First-principles data

Formula, Symmetry, Case, Theory, Remark, Result
Al2ScN3, #187, "neutral vacant N site (Va_N) (next to 3 Al and 2 Sc), 48-atom supercell", DD-r²SCANH, -, calculated largest energy gap near the Fermi level 2.235 eV; calculated HOMO-LUMO energy gap ΔE_HL 0.000 eV
InBi2S4I, #12, "(010) surface plane, 3.9 Å thin film", HSE06, -, surface energy σ 0.11 J/m²
Cd4Hg2S5Te, C222, "neutral S vacancy (site 1 of 3), 24-atom cell, from the pure elements", PET-MAD-S 1.6 (machine-learned potential), -, defect formation enthalpy ΔH_f 1.78 eV
Cu5Ta, #123, -, OFR2, -, DOS near E_F (about ±0.2 eV) 0.510 states/eV per atom
PdBa2Se, #166, -, mBEEF, -, electron effective mass m* 0.36 m₀
CsKCdPbO4, P2/m, -, mBEEF, -, calculated band gap 1.19 eV
2H delafossite cuprous aluminate, -, "(10-10) surface plane, 9.9 Å thin film", N12-SX, -, calculated band gap 2.89 eV
Co2La, #191, "Ce substitutional on La (Ce_La), on 1 of 8 sublattice sites", LDA, -, substitution energy 0.04 eV
AuPt2, #164, "(0001) surface plane, 7.0 Å thin film", WC, doubtful: it includes the strain energy of another functional's geometry, surface energy σ 1.69 J/m²
AgY4La, #123, "(110) surface plane, 10.1 Å thin film", HISS+SOC, -, DOS near E_F (about ±0.2 eV) 1.046 states/eV per atom
Al4Ni2CoIr, #166, "neutral antisite Co on the Ni sublattice (Co_Ni), 32-atom host supercell, chemical potentials taken from the elemental phases", r²SCAN+rVV10, -, defect formation enthalpy ΔH_f -0.05 eV
VMgGe, #129, -, PBEsol, -, ΔH_f -0.28 eV per atom
In2ZnY, #123, "neutral vacant In site (Va_In), 32-atom supercell", PBEsol, -, DOS near E_F (about ±0.4 eV) 0.450 states/eV per atom
LiTlZnSe2, C2/m, "(010) surface, 6.2 Å film", HSE06, -, calculated band gap 2.50 eV
In3RhMg12, #123, "Ga substitutional on In (Ga_In) (site 2 of 2), on 1 of 6 sublattice sites", optB88-vdW, -, DOS near E_F (about ±0.4 eV) 0.436 states/eV per atom
W4ZrHfO16, #12, -, r²SCAN+D3(BJ), -, electron effective mass m* 0.84 m₀
SnInPd4Ca2, #164, "(10-10) surface plane, 3.9 Å thin film", SevenNet-l3i5 (machine-learned potential), -, surface energy σ 1.02 J/m²
Pd3Se4, R-3m, "P substituting for Se (site 1 of 2), 1 in 16", TM, doubtful: it includes the strain energy of another functional's geometry, substitution energy 0.76 eV
Ga7InP8, #119, "As substitutional on P (As_P) (next to 4 Ga), on 1 of 16 sublattice sites", r2SCAN, -, a 7.816 Å; unit-cell edge length c 11.04 Å; mean dopant–neighbour distance over the 4 closest atoms 2.447 Å; ΔV/V (per-atom volumes) 0.706 %
Zn2STe, #8, "Se substitutional on Te (Se_Te) (site 2 of 3), on 1 of 9 sublattice sites", r²SCAN+SOC, doubtful: it includes the strain energy of another functional's geometry, substitution energy -0.81 eV
Al12Ga3Zn, #123, "Ge substitutional on Al (Ge_Al) (site 3 of 5), on 1 of 24 sublattice sites", PBEsol, -, substitution energy 0.33 eV
Nb2TaSc3C6, #12, -, rev-vdW-DF2, -, DOS near E_F (about ±0.4 eV) 0.169 states/eV per atom
Ti3TaRu4, P4/mmm, -, r2SCAN, -, DOS near E_F (about ±0.2 eV) 0.378 states/eV per atom
Al5NiCo2Ru2, -, "slab cut parallel to the (11-20) plane, thickness t ≈ 8 Å (ordered-cell indices), Cu substitution at the outermost Al sites", r2SCAN, doubtful, work function φ 4.75 eV